formula	space group	case	method	result
TlFe(CO3)(SeO3)	R-3	(01-18) surface	r²SCAN+U+rVV10	surface energy 0.4 J m-2
cubic Ba26LuO26N	Fm-3m	-	fully quasi-harmonic phonons in HSE06 (with r²SCAN's k-mesh correction)	directionally averaged coefficient of linear thermal expansion at room temperature from HSE06 within the full quasiharmonic approximation 18.2 ppm/K